Simulation summary

We ran transition-state theory on rev-vdW-DF2//r²SCAN+rVV10 on the reaction AsH3(g) → AsH2* + H* (dissociative adsorption) at the two atoms of one dimer (bare Ge and bare Ge) on 2×1-reconstructed clean Si(001) (in-plane supercell area 2.36 nm²) (remark: r2SCAN+rVV10 missed its lab check on barriers) and found that its log10 of the rate of crossing the barrier in s⁻¹ (from the gas at 1 Torr, per free site, 400 °C) is 2.0, its log10 of the rate of crossing the barrier in s⁻¹ (from the gas at 1 Torr, per free site, 600 °C) is 2.1, its log10 of the rate of crossing the barrier in s⁻¹ (from the gas at 1 Torr, per free site, 800 °C) is 2.3 and its log10 of the rate of crossing the barrier in s⁻¹ (from the gas at 1 Torr, per free site, 1000 °C) is 2.4.
We ran transition-state theory on RPBE//r²SCAN+rVV10 on the etch step (*O)3SiF + HF(g) → (*O)2SiF2 + *OH (HF breaking the Si-O back bond) on amorphous SiO2 with a free OH density of 1.4 nm⁻² (at the Si atom initially bonded to one F (1.58 Å) and three O (1.63, 1.63, 1.65 Å), 1.65 Å bond cleaved, 1.45 nm² surface cell) (remark: r2SCAN+rVV10 missed its lab check on barriers; one patch of a glass that a learned potential made; one site of one small amorphous model; other bonds change too; the surface is metastable, as it has a lower form) and found that its log10 of the rate of crossing the barrier in s⁻¹ (from the gas at 1 Torr, per free site, 25 °C) is -17.2, its log10 of the rate of crossing the barrier in s⁻¹ (from the gas at 1 Torr, per free site, 250 °C) is -8.8, its log10 of the rate of crossing the barrier in s⁻¹ (from the gas at 1 Torr, per free site, 600 °C) is -4.3, its log10 of the rate constant of crossing the barrier in s⁻¹ (from the adsorbed state, 25 °C) is -11.7, its log10 of the rate constant of crossing the barrier in s⁻¹ (from the adsorbed state, 250 °C) is -1.4 and its log10 of the rate constant of crossing the barrier in s⁻¹ (from the adsorbed state, 600 °C) is 4.0.
We ran transition-state theory on RPBE//r²SCAN+rVV10 on the reaction SiH2Cl2(g) → SiHCl2* + H* (dissociative adsorption) at the two atoms of one dimer (bare Si and bare Si) on clean Si(001)-2×1 (2.36 nm² cell) (remark: r2SCAN+rVV10 missed its lab check on barriers) and found that its log10 of the rate of crossing the barrier in s⁻¹ (from the gas at 1 Torr, per free site, 400 °C) is -1.9, its log10 of the rate of crossing the barrier in s⁻¹ (from the gas at 1 Torr, per free site, 600 °C) is -1.1, its log10 of the rate of crossing the barrier in s⁻¹ (from the gas at 1 Torr, per free site, 800 °C) is -0.6 and its log10 of the rate of crossing the barrier in s⁻¹ (from the gas at 1 Torr, per free site, 1000 °C) is -0.2.
We ran transition-state theory on r²SCAN+rVV10 on the reaction AsH3(g) + Cl* → AsH2* + HCl(g) (exchange with a surface group; the two bonds swap partners) at a surface Ge atom on Cl-covered Ge(111) (1.25 nm² cell) (remark: not checked against measurements) and found that its log10 of the rate of crossing the barrier in s⁻¹ (from the gas at 1 Torr, per free site, 300 °C) is -10.8, its log10 of the rate of crossing the barrier in s⁻¹ (from the gas at 1 Torr, per free site, 400 °C) is -8.9 and its log10 of the rate of crossing the barrier in s⁻¹ (from the gas at 1 Torr, per free site, 500 °C) is -7.5.